When a (101̄0)-oriented film of Ag₂LaLiP₂ (~15 Å thick, indexed on the ordered crystal's axes, outermost Ag replaced by Cu) is calculated with DFT-HSE06, the IP is 3.5 eV.
When a two-dimensional (2D) nanosheet of Sn₃Hf₂Se₁₀ in C2/m, No. 12 (2L) is calculated with r²SCAN+D3(BJ), the IP is 6.2 eV.
When a two-dimensional (2D) nanosheet of Mn₂MgCl₆ in C2/m, No. 12 (layer number N = 1) is calculated with DFT (LDA) (remark: not the ground state), the IP is 6.7 eV.
When the K2NiF4-type Ca₂SiO₄(100) surface in I4/mmm, No. 139 (film thickness 8.9 Å) is calculated with DFT-HSE06, the IP is 4.9 eV.
When a two-dimensional (2D) nanosheet of PtTeSe₄ is calculated with DFT-HSE06, the IP is 5.4 eV.
We ran LDA+U on the Ti₂NiO₅(001) surface in Cmcm, No. 63 (film thickness 9.8 Å) and found that its IP is 5.8 eV.
We ran HISS on the ZnSr₂PAs(100) surface in Cmc2₁, No. 36 (film thickness 8.4 Å) and found that its IP is 3.6 eV.
When the Ca₂PN₃(001) surface in Cmce, No. 64 (film thickness 5.6 Å) is calculated with TM, the IP is 4.0 eV.
When the Al₂InSb₃(010) surface in Cc, No. 9 (film thickness 13.3 Å) is calculated with r²SCAN+D3(BJ), the IP is 4.9 eV.
We ran r²SCAN+rVV10 on a two-dimensional (2D) nanosheet of HfTe₅ in Cm, No. 8 (2L) and found that its IP is 4.9 eV.
We ran DFT-PBEsol on the rock-salt BaPo(110) surface (film thickness 10.0 Å) and found that its IP is 4.0 eV.
We ran HSEsol on the (010) surface of In2ZrTe3 in C2/m (6.4 Å film) and found that its IP is 4.7 eV.
When a two-dimensional (2D) nanosheet of MnGeCl₄ in C2/m, No. 12 (layer number N = 1) is calculated with rVV10, the IP is 6.5 eV.
When the (100) surface of Ag2SiSe3 in Cmc21 (12.0 Å film) is calculated with DFT-r2SCAN, the IP is 5.7 eV.
When the ZnHg₃Se₂Te₂(112̄0) surface in R3m, No. 160 (film thickness 11.0 Å) is calculated with AM05, the IP is 5.1 eV.
We ran DFT-HSE06 on the AlAgSe₂(101̄0) surface in R3̄m, No. 166 (film thickness 6.4 Å) and found that its IP is 5.2 eV.
When the VY₂AsO₈(100) surface in I4̄m2, No. 119 (film thickness 10.6 Å) is calculated with DFT-r2SCAN, the IP is 7.7 eV.
When a two-dimensional (2D) nanosheet of InSbGeTe₄ in R3m, No. 160 (layer number N = 1) is calculated with r²SCAN+rVV10 (remark: doubtful), the IP is 5.5 eV.
When the (100) surface of Cd4ZnSTe4 in Imm2 (6.7 Å film) is calculated with vdW-DF3-opt1 (remark: doubtful: the cells may differ in a second way, such as a distortion that only some of them made, so their differences needn't come from the stated change), the IP is 5.3 eV.
We ran LAK on a two-dimensional (2D) nanosheet of Sn₃S₄Se₂ in R3, No. 146 (3L) (remark: doubtful) and found that its IP is 6.3 eV.
We ran WC on the ordered Cd₀.₅Zn₀.₅S(100) surface in Pna2₁, No. 33 (film thickness 10.2 Å) and found that its IP is 6.0 eV.
When a two-dimensional (2D) nanosheet of YHBrI in P6₃mc, No. 186 (layer number N = 1) is calculated with r²SCAN+D3(BJ) (remark: doubtful), the IP is 6.4 eV.
We ran rVV10 on a two-dimensional (2D) nanosheet of ordered Sn₀.₅Ge₀.₅Se in P2₁/m, No. 11 (layer number N = 1) and found that its IP is 4.7 eV.
When the SnGeSeTe(010) surface in Cc, No. 9 (film thickness 12.6 Å) is calculated with DFT-PBEsol, the IP is 4.7 eV.
When the (101) surface of Rb2NiBr4Cl2 in I4/mmm (11.6 Å film) is calculated with DFT-HSE06 (remark: doubtful: this k-mesh is coarse for a metal), the IP is 6.6 eV.
When the GeSi₅(010) surface in P2₁/m, No. 11 (slab thickness 5.8 Å, H-passivated) is calculated with DFT-PBEsol, the IP is 4.8 eV.
We ran HISS on the HgCsBrI₂(100) surface in P2₁/m, No. 11 (film thickness 7.8 Å) and found that its IP is 6.9 eV.
We ran DFT-r2SCAN on the IrRb₄O₄(010) surface in C2/m, No. 12 (film thickness 9.7 Å) and found that its IP is 3.1 eV.
When the AlGa₃P₃Sb(112̄0) surface in R3m, No. 160 (film thickness 9.9 Å) is calculated with DFT (LDA), the IP is 5.1 eV.
When the (11-20) surface of TlGeSbBr6 in P312 (14.3 Å film) is calculated with N12, the IP is 6.0 eV.
When the AuKTe₂(100) surface in P4/mbm, No. 127 (film thickness 16.1 Å) is calculated with DFT-r2SCAN, the IP is 5.3 eV.
We ran BEEF-vdW on the (100) surface of Ag5F4Br in I4/m (11.7 Å film) and found that its IP is 5.7 eV.